Task: estimate the r2SCAN+U result for OsTi4La7O21 (space group P-3c1).
Answer: energy lowering from the most stable collinear to a spiral spin structure 2.3 meV per magnetic atom, spin rotation per unit length along the spiral propagation direction 429 ° per nm, modulation period of the spiral spin structure 8 angstrom and angle away from parallel or antiparallel alignment for the spiral's nearest rotating spins 60 °